Crystal, System, Method, Remark, Result
clean TiN(100) surface, "reaction [C4H9S]* + GaCl3 → Cl* + [C4H9S]GaCl2 at a full inhibitor layer of butanethiol (bound by BuSH → C4H9S* + ½ H2; 5.6 per nm²), less one molecule per cell,, 1.78 nm² supercell", optB88-vdW//r²SCAN+rVV10, not checked against measurements; in the adsorbed product the ligand only bridges to the surface; the reference layer relaxed to a lower form, reaction energy (from the separated reactants to the adsorbed products) -1.20 eV
methylated amorphous SiO2 with 2.8 Si-CH3/nm² and 1.4 OH/nm² (model of SiOCH), "reaction O-[C3H9Si]* + Si(NCO)4 → O-Si(NCO)3* + [C3H9Si]NCO at a full inhibitor layer of (dimethylamino)trimethylsilane (bound by SiMe3(NMe2) + H* → SiC3H9* + C2H7N; 0.7 per nm²), 1.45 nm² supercell", r²SCAN+rVV10, one patch of a glass that a learned potential made; the slab may have a lower form, Bader charge of the reacting O atom at the transition state -1.65 e; Bader charge of the reacting N atom at the transition state -1.77 e